Calculated properties

Task: estimate the r2SCAN meta-GGA result for the (100) face of HoIr2Zr3 [No. 227].
Answer: surface energy 1.6 J/m²

Task: estimate the r2SCAN meta-GGA result for the (0001) face of Cu2LaScSi2 [No. 164].
Answer: surface energy 1.5 J/m²

Task: estimate the r2SCAN meta-GGA result for the (102) surface of Sc2PdIn [P4/mmm].
Answer: surface energy 1.1 J/m²

Q: What does r2SCAN meta-GGA give for the (100) face of Ta5W [No. 12]?
A: The surface energy is 2.7 J/m².

Q: What does r2SCAN meta-GGA give for the (001) face of HgO7S2 [No. 14]?
A: The surface energy is 0.2 J/m².

Q: What does r2SCAN meta-GGA give for the (0001) face of Ni4Ti3Zn [No. 166] (no spin)?
A: The surface energy is 1.8 J/m².

Task: estimate the r2SCAN+rVV10 result for the (201) face of Cs2NiTaTe4 [No. 15] (remark: perhaps lowered by a distortion).
Answer: surface energy 0.2 J/m²

Q: What does r2SCAN+rVV10 give for the (22-1) face of AsBePSn [No. 9] (remark: may be polar)?
A: The surface energy is 1.2 J/m².